{"formula": "α-GaN", "case": "Fe-Ca pair (Fe_Ga–Ca_Ga), charge +1, spin 5/2, about Cs symmetry, nucleus: Ga with 4 N at 1.94 to 1.97 Å, 3.17 Å from the atom with the most spin, mean of 2 alike", "xc": "PBEsol on HSE06 geometries", "remark": "the ground state is unsure; not a gapped ground state in this method", "quadrupole coupling eQVzz/h of ⁶⁹Ga [MHz]": 8.25, "net spin on the atom (in its Voronoi cell) [electrons]": 0.011}